Computed values

## Ta2SnO6 (space group C2/c), Si substituting for Sn, 1 in 4
HSE results
lattice constant a: 17.11 Å
lattice constant b: 4.848 Å
lattice constant c: 5.563 Å
mean distance from the doped site to its 4 nearest neighbours: 2.048 Å
change in volume per atom: -1.349 %

## AgCl6Fr2Sc (space group Fm-3m)
HLE16 results
remark: doubtful
hole mass (harmonic mean over directions): 1.244 m_e